Simulation summary

* pristine iridium (111) substrate, surface Ir atom (bonded to 9 Ir, and to C of the adsorbate; 0.1 Å above the adsorbate-free surface's top heavy atom) beside intact adsorbed RuCp2, adsorption density 0.98 nm⁻²: r2SCAN on r2SCAN+rVV10 geometries (remark: partly dissociated, with a bond stretched by over 18%; at best metastable, as a reacted form is lower) ground-state q$_{Bader}$(Ir) 0.06 e, Bader charge on core-ionised Ir, counting the hole's positive charge -0.11 e